| compound | space group | case | functional | result |
|---|---|---|---|---|
| CsAuBr2Cl | #139 | - | r2SCAN+rVV10 | theoretical density 5.47 g/cc; energy relative to competing phases -3 meV/atom; E_coh per atom 2.90 eV/atom |
| Ta3SeI4Br3 | #156 | - | r2SCAN+rVV10 | theoretical density 7.16 g/cc; energy relative to competing phases -6 meV/atom; E_coh per atom 4.27 eV/atom |
| LiLaO2 | #14 | - | DFT-r2SCAN | theoretical density 5.64 g/cc; energy relative to competing phases 10 meV/atom; E_coh per atom 5.83 eV/atom |
| Pb5PtS4 | #166 | NSP calculation | DFT-r2SCAN | theoretical density 8.75 g/cc; E_coh per atom 3.67 eV/atom; density of states at the Fermi level 0.111 per eV per atom |